| Compound | Space group | System | Functional | Remark | Result |
|---|---|---|---|---|---|
| In4Se3S | P63mc | - | G0W0 from r²SCAN, with spin-orbit coupling where it matters, averaged at 300 K, over all directions | - | average electron effective mass (G0W0) 0.15 m₀ |
| Cs₂Zr(BO₃)₂ | No. 166 | - | HSE06, with r²SCAN's spin-orbit correction | - | theoretical photodiode band gap 5.22 eV |
| In₃Te₂ | No. 166 | - | DFT (r2SCAN) | - | spin polarization of the current (negative for minority spin) 0.00 %; ωp,min over all directions 3.38 eV; maximum directional plasma frequency ωp,max 3.65 eV; ρ × λ 27.5 10⁻¹⁶ Ω m²; resistivity–mean free path product along the most favorable axis 26.8 10⁻¹⁶ Ω m²; highest ρλ among the transport axes 28.8 10⁻¹⁶ Ω m² |
| MoMn₂B₄ | No. 71 | (112) surface plane | DFT (r2SCAN) | - | work function 4.75 eV |
| Mg₂MnF₆ | No. 136 | - | r²SCAN+U | - | atomic volume 11.6 Å³ per atom |
| Ca4PdO6 | R-3c | - | hybrid DFT (HSE06) | - | phonon thermal conductivity in the direction of highest conductivity at room temperature from HSE06 Boltzmann transport calculations 5.02 W/(m·K) |
| antiperovskite Y₃AlC | - | (110) surface plane | DFT (r2SCAN) | - | surface energy γ 1.38 J/m^2 |
| Sb2AsS2 | C2/m | (20-1) surface | DFT (r2SCAN) | - | surface energy γ 0.12 J/m^2 |
| LuNb2B4 | Immm | - | linear response in r²SCAN | - | r2SCAN electron-phonon coupling strength 0.26 |
| zircon-type tantalum borate | - | - | rev-vdW-DF2 | - | magnetic moment per atom 0.00 μ_B/atom |
| Mg2CdO3 | P-3m1 | - | derived from first-order quasi-harmonic phonons in HSE06 (with r²SCAN's k-mesh correction) | - | absolute difference between the HSE06 mean linear thermal expansion coefficient at room temperature and 17 × 10⁻⁶/K 4.88 ×10⁻⁶ K⁻¹ |
| KPt₂Se₃ | No. 166 | - | r²SCAN's bands fitted to HSE06's (with spin-orbit coupling) | - | HSE06 band gap of the underlying bands, including spin–orbit coupling 1.45 eV |
| Mg₄CdS₅ | No. 119 | - | hybrid DFT (HSE06) | - | theoretical minimum direct energy gap 3.74 eV |
| Ba4Ga2O7 | P21/c | (011) surface | DFT (r2SCAN) | - | surface energy γ 0.83 J/m^2 |
| BiNbO₄ (bismuth niobate) | No. 2 | - | DFT (r2SCAN) | - | optical dielectric constant 5.74; lowest Γ-point optical vibrational wavenumber 48 cm-1; top of the phonon spectrum at Γ with the LO–TO correction applied 885 cm-1 |
| Li₂VF₄ | No. 74 | - | DFT (r2SCAN) | - | mass per unit volume 3.18 g/cm³; E_hull (compound itself excluded from the hull) 23 meV/atom; atomization energy per atom 4.70 eV/atom |
| Cd₂SeS | No. 156 | - | hybrid DFT (HSE06) | - | theoretical energy gap 1.70 eV |
| Na2TlCl3 | Pmc21 | element: Cl, site: Cl2 | the Bethe-Salpeter equation for an X-ray absorption spectrum (on r²SCAN's bands) | at one of Cl's 3 sites | Cl K-edge XANES first-peak cross section (BSE) 0.21 Mb |
| Y3Mg5 | Cmmm | - | DFT (r2SCAN) | - | bulk modulus 42 GPa |
| Sc₂SiTe | No. 166 | - | DFT (r2SCAN) | - | mass per unit volume 4.40 g/cm³; E_hull (compound itself excluded from the hull) 45 meV/atom; atomization energy per atom 4.82 eV/atom; N(EF) 0.15 per eV per atom |
| kieserite-type CoSeO₄·H₂O | - | - | r²SCAN+rVV10 | - | magnetic moment per atom 0.00 μ_B/atom |
| SrCaMnO₄ | No. 107 | - | r²SCAN+U | - | theoretical Kane energy parameter of the lowest vertical band-to-band transition 0.00 eV; theoretical absorption onset relative to the band gap 0.26 eV; birefringence at 589 nm 0.061; refractive index at a wavelength of 589 nm 2.64 |
| Si2Se | Cmcm | - | hybrid DFT (HSE06) | - | theoretical energy gap 0.57 eV |
| Ba₂Rh₂Sn | No. 15 | - | DFT (r2SCAN) | - | atomic volume 26.7 Å³ per atom |
| B2 lithium aluminide | - | - | DFT (r2SCAN) | - | bulk modulus 45 GPa |
| MnFeGa | No. 62 | - | r²SCAN+DMFT at 600 K with a fixed double counting, paramagnetic, with an assumed rate for phonons | - | ρ(T = 600 K) calculated within DMFT 176 μΩ cm; DMFT Seebeck coefficient at 600 K -1.8 μV/K |
| YCuIn2 | I4/mmm | - | DFT (r2SCAN) | - | r2SCAN-calculated λ × mean-squared phonon energy 50 meV²; ω_log (r2SCAN) 10.3 meV |
| pyrochlore calcium pyroniobate | - | (111) surface plane | DFT (r2SCAN) | may be polar | surface energy γ 1.86 J/m^2 |
| NaSc2AsTe2 | R-3m | no spin | DFT (r2SCAN) | - | ΔEf -1.44 eV/atom |
| CaTe₃O₈ | No. 15 | temperature: 300 | Boltzmann equation in the hybrid HSE06 | - | direction-averaged lattice thermal conductivity κ_lat at room temperature from the HSE06 phonon BTE 4.08 W/(m·K); lowest directional lattice thermal conductivity at room temperature from the Boltzmann transport equation with HSE06 2.63 W/(m·K); HSE06 Boltzmann-transport lattice thermal conductivity anisotropy (highest/lowest direction) at room temperature 2.29; HSE06-BTE average phonon linewidth normalized by frequency at room temperature 1.70 %; coherence fraction κC/κL at room temperature (HSE06, BTE) 9.13 % |
| LiLa₂OsO₆ | No. 14 | - | DFT (r2SCAN) | - | ΔEf -2.72 eV/atom |
| LaTiN2 | R-3m | - | DFT (r2SCAN) | - | theoretical energy gap 0.00 eV |